{"formula": "TlTeO2F", "sg": "Cm", "xc": "r²SCAN, static, by perturbation theory", "powder-averaged static d [pm/V]": 8.96, "largest static d for like polarisations [pm/V]": 19.82}
{"formula": "Be2In2Te5", "sg": "C2", "xc": "DFT-r2SCAN", "volume [Å³/atom]": 30.4}